Calculations on the reaction Si-O-H* + ZrCl4 → Si-O-ZrCl3* + HCl (next cycle's ligand exchange; following O-H* + SiCl4 → O-SiCl3* + HCl and then O-SiCl3* + H2O → O-SiCl2(OH)* + HCl and then O-SiCl2(OH)* + H2O → O-SiCl(OH)2* + HCl and then O-SiCl(OH)2* + H2O → O-Si(OH)3* + HCl; the grafted Si is bonded to one O of the surface) on α-cristobalite SiO$_2$(101) surface with 4.9 single silanol groups/nm² (slab area 1.63 nm² per cell) with transition-state theory on HSE06-D3(BJ)//r²SCAN+rVV10 (remark: r2SCAN+rVV10 missed its lab check on barriers) yield a log_10 k(100 °C) for barrier crossing by the adsorbed reactant (k in s⁻¹) of 2.5, a log_10 k(200 °C) for barrier crossing by the adsorbed reactant (k in s⁻¹) of 4.7, a log_10 k(300 °C) for barrier crossing by the adsorbed reactant (k in s⁻¹) of 6.2 and a log_10 k(400 °C) for barrier crossing by the adsorbed reactant (k in s⁻¹) of 7.2.